DFT results

1. Sc2GeO5 [C2/c], uniaxially strained by +2% along [010], zero transverse strain: HSE06 computed bandgap energy 6.04 eV
2. zinc-blende BN, +2% equibiaxial strain in (111): PBE0 computed bandgap energy 6.48 eV; vs observed: unstrained BN (cubic, F-43m): band gap 6.2 eV (indirect)
3. WReSeS3, 2D sheet: LDA density of states within about 0.2 eV of the Fermi energy 0.509 states/eV per atom
4. LaYLiAl [P4mm]: HSE06 computed bandgap energy 0.00 eV
5. C5H5NO3 [P-1]: rVV10 heat of formation -0.42 eV/atom
6. K2Na2PoS [P4/nmm]: PET-MAD-S 1.6+D3(BJ) (machine-learned potential) elastic tensor component C44 9.69 GPa, Hill-averaged Poisson ratio 0.280, polycrystalline longitudinal elastic wave velocity v_l 3.299 km/s, polycrystalline shear wave velocity 1.825 km/s, Θ_D (elastic) 194.8 K
7. Cr5Ge [Cmmm]: SevenNet-l3i5 (machine-learned potential) Voigt–Reuss–Hill shear modulus 46.44 GPa, Young's modulus (Voigt–Reuss–Hill average) 129.2 GPa, Hill-averaged Poisson ratio 0.391, polycrystalline longitudinal elastic wave velocity v_l 5.824 km/s, polycrystalline shear wave velocity 2.467 km/s, Θ_D (elastic) 362.1 K
8. TiCo7 [P-6m2]: PET-OMat-S (machine-learned potential) bulk modulus 165 GPa
9. Au6CuAl2 [C2/m], +2.4% equibiaxial strain in (001): PBEsol volume per atom 16.2 Å^3/atom
10. Y6NiGe2 [P-62m], +1% equibiaxial strain in (10-10): LDA density of states within about 0.2 eV of the Fermi energy 1.405 states/eV per atom
11. Nb2Ir5Al [Pmmm]: PET-OMat-S (machine-learned potential) heat of formation -0.60 eV/atom
12. PdFe2Te4 [C2/m], AFM ↑↓↑↓: PBEsol average nearest-neighbor distance ⟨d_NN⟩ 2.576 Å